Computed values

Calculations on polar o-ZrO2 co-doped on the cation sublattice with Al (6.25%) and Ta (6.25%) ((001) film with εxx = εyy = -2% in the film plane, one quasirandom Zr28Al2Ta2O64 supercell, monodomain, index 1 for the long axis, index 3 for the polarization direction relative to fluorite) with DFT-r2SCAN (remark: not checked against measurements; functionals disagree widely) yield an out-of-plane d33,f of a substrate-clamped film of -1.40 pm/V.